First-principles data

Calculations on the LaTe(100) [Fm-3m]/MgPSe3(0001) [R-3] interface with r²SCAN+rVV10 with HSE06 band edges (remark: this method failed a lab check: a barrier's change between two metals on one substrate) yield an electron barrier of 0.75 eV and a hole barrier of 2.26 eV.

Calculations on TaMoN(001) [P4/nmm] deposited on ZnP2(001) [P4_32_12] with r²SCAN+rVV10 yield a shortest distance across of 2.10 Å and an interface dipole of -1.13 eV.

With r²SCAN+rVV10 with HSE06 band edges, we obtain for a GaSb(100) [F-43m]/LaP(100) [Fm-3m] heterostructure a valence offset (film less substrate) of 0.59 eV and a conduction offset (film less substrate) of 1.13 eV.

Calculations on CuTa on amorphous ZrO2 with r2SCAN meta-GGA (remark: a learned potential made the glass; this method failed a lab check: effective work function on HfO₂) yield an effective work function of 3.972 eV.

With r2SCAN meta-GGA, we obtain for the GaN(000-1)–Zr2Ni interface an interface energy of -2.54 J/m².

Calculations on amorphous SiO2/largely crystalline HfO2 with an oxide layer of 75% Yb and 25% Sr with r2SCAN meta-GGA (remark: a learned potential made the glass) yield a threshold shift of -0.468 V, an added thickness of 2.507 Å and an energy per cation from its crystalline oxide of -0.170 eV.

Calculations on amorphous Sc0.9Ta0.1O1.37N0.15 on monolayer WSe2 with r²SCAN with hybrid band edges (remark: a learned potential made the glass; this method failed its lab check) yield an electron barrier of 1.68 eV and a hole barrier of 1.401 eV.

With r²SCAN+rVV10, we obtain for Fe(110) bonded to ZnGa2O4(001) (spinel structure) (remark: this method failed a lab check: a work of adhesion's change between two substrates) a work of separation of 1.73 J/m², a work of adhesion (at most twice the metal's surface energy) of 1.73 J/m² and a contact angle of 113 degrees.